- WB2 [R-3m], (10-11) surface, 12.3 Å film: DFT-PBEsol surface formation energy 3.12 J m⁻²
- NiO8Pt3, nanosheet: AM05 VBM depth below vacuum 7.22 eV
- orthorhombic LaMg2Pd [Cmcm]: DFT-PBEsol electronic density of states near the Fermi level (within about 0.4 eV) 0.590 states/eV per atom, polycrystalline shear modulus in the Voigt-Reuss-Hill approximation 26.23 GPa, Hill Young's modulus EH 68.46 GPa, Poisson's ratio νH in the Hill approximation 0.305, longitudinal sound speed in the polycrystalline material 4.200 km/s, shear sound speed (polycrystalline) 2.225 km/s
- tetragonal AlCa2GaO2Y4 [I4/mmm]: DFT-r2SCAN electronic density of states near the Fermi level (within about 0.4 eV) 0.411 states/eV per atom, polycrystalline shear modulus in the Voigt-Reuss-Hill approximation 58.05 GPa, Hill Young's modulus EH 139.9 GPa, CaY2AlO–CaY2GaO mixing energy (P4/mmm endmembers as reference) -0.112 meV per atom, Poisson's ratio νH in the Hill approximation 0.205, longitudinal sound speed in the polycrystalline material 5.923 km/s
- monoclinic MnTaTi4 [C2/m], (010) surface plane, d_slab = 6.6 Å: DFT-r2SCAN vacuum work function 4.49 eV
- tetragonal GeHfTe [P4/nmm], (100) surface plane, d_slab = 3.8 Å: DFT-HSE06 (remark: doubtful: it includes the strain energy of another functional's geometry) surface formation energy 0.79 J m⁻²
- rhombohedral Se6VZr2 [R-3], nanosheet, 1 ML: PET-OMat-S (machine-learned potential) (remark: doubtful: it includes the strain energy of another functional's geometry) formation enthalpy -1.08 eV per atom
- GaAl4P2As3 [Imm2], neutral P vacancy (next to 4 Al), 30-atom cell: vdW-DF-C09 computed widest DOS gap near the Fermi level EF 0.791 eV
- tetragonal Cs4HITe [I4mm], (100) surface plane, d_slab = 11.3 Å: DFT-r2SCAN VBM depth below vacuum 2.72 eV
- cubic IrSbTe [P213], Pb substitutional on Sb, 1 of 8 replaced: DFT-PBEsol substitution energy 1.31 eV
- rhombohedral Al3InP3Sb [R3m], Mg substitutional on Al (next to 4 P), 1 of 12 replaced: DFT (LDA) (remark: doubtful: it includes the strain energy of another functional's geometry) substitution energy 0.43 eV
- rhombohedral NSnY2 [R-3m], neutral N-site vacancy, simulation box of 28 atoms: DFT-HSE06 electronic density of states near the Fermi level (within about 0.4 eV) 0.327 states/eV per atom
- orthorhombic Be2CdSSe4Zn2 [Imm2]: PET-OMat-S (machine-learned potential) compression modulus 60 GPa
- tetragonal Rh3Ru [I4/mmm]: DFT-PBEsol V/N 13.4 Å³/atom
- orthorhombic Se8TaV2W [Imm2], Sb substitutional on vanadium, 1 of 4 replaced: HSEsol total spin moment per cell 4.01 Bohr magnetons, largest local magnetic moment (spin contribution) 1.477 Bohr magnetons
- cubic BCo6Pb2 [Fm-3m]: DFT-PBEsol electronic density of states near the Fermi level (within about 0.4 eV) 1.313 states/eV per atom, spin polarisation of the electronic states near the Fermi level -36.84 %, polycrystalline shear modulus in the Voigt-Reuss-Hill approximation 80.25 GPa, Hill Young's modulus EH 211.5 GPa, c11 280.2 GPa, c12 150.3 GPa
- cubic BCsH4 [F-43m]: PET-MAD-S 1.6 (machine-learned potential) V/N 16.5 Å³/atom
- ScFe4As2 [P42/mnm], (100) surface, 3.5 Å film: DFT-PBEsol average nearest-neighbor distance 2.307 angstrom, geometric slab thickness excluding atomic radii 2.714 angstrom, shortest interatomic distance 2.183 angstrom
- monoclinic MgS2Te2Zn3 [Pm], Se substitutional on S (next to 1 Mg and 3 Zn), 1 of 8 replaced: DFT (LDA) computed widest DOS gap near the Fermi level EF 0.513 eV, computed occupied-unoccupied gap 0.513 eV
- tetragonal AuPt5V4 [P4/mmm], (110) surface plane, d_slab = 7.6 Å: DFT-r2SCAN electronic density of states near the Fermi level (within about 0.2 eV) 1.131 states/eV per atom
- hexagonal CaGe3V [P63/mmc], (11-20) surface plane, d_slab = 12.3 Å: DFT-HSE06 computed band-gap energy 0.00 eV
- tetragonal FeGa7N [I4mm]: PBEsol+DMFT computed band-gap energy 0.00 eV
- triclinic Cr2MnSe4 [P-1], neutral Cr-site vacancy, simulation box of 28 atoms: TASK (remark: doubtful: the moment doesn't fit the electron count, so bands are partly filled on this k-mesh) total spin moment per cell 2.19 Bohr magnetons, largest local magnetic moment (spin contribution) 4.226 Bohr magnetons
- NiAuIn2 [P-3m1], (11-20) surface, 6.2 Å film: DFT-r2SCAN surface formation energy 0.95 J m⁻²
- trigonal F6InMoZn [P312], neutral interstitial Cu, simulation box of 27 atoms: DD-RSH-CAM computed occupied-unoccupied gap 2.065 eV, total spin moment per cell 10 Bohr magnetons, largest local magnetic moment (spin contribution) 2.058 Bohr magnetons
- In2Ga3As4Sb [I-4m2], neutral As interstitial, 30-atom cell, from the pure elements: DFT-r2SCAN (remark: doubtful) defect formation enthalpy ΔHf 2.50 eV
- SrPdZnSn2, (100) film, about 9 Å thick (on the ordered crystal's own axes), with Au for the outermost Pd: MS-B86bl vacuum work function 3.83 eV
- AgPd2AuO4 [P2/m]: SCAN0 (remark: doubtful) computed widest DOS gap near the Fermi level EF 1.325 eV, computed occupied-unoccupied gap 1.325 eV
- trigonal C3NbTa2 [P-3m1], (10-10) surface plane, d_slab = 10.9 Å: MS1 electronic density of states near the Fermi level (within about 0.2 eV) 0.368 states/eV per atom
- CaPdSi [P21/c], Co substituting for Pd, 1 in 8: DFT-HSE06 substitution energy 1.97 eV
- rhombohedral Fe3MnNi [R3m], (11-20) surface plane, d_slab = 6.1 Å: DFT-PBEsol (remark: doubtful) electronic density of states near the Fermi level (within about 0.2 eV) 1.258 states/eV per atom, spin polarisation of the electronic states near the Fermi level -22.26 %, largest local magnetic moment (spin contribution) 3.268 Bohr magnetons
- tetragonal ordered Ga0.5Al0.5Bi [I-42d], (110) surface plane, d_slab = 9.0 Å: DFT-r2SCAN average nearest-neighbor distance 2.742 angstrom, geometric slab thickness excluding atomic radii 7.397 angstrom, shortest interatomic distance 2.728 angstrom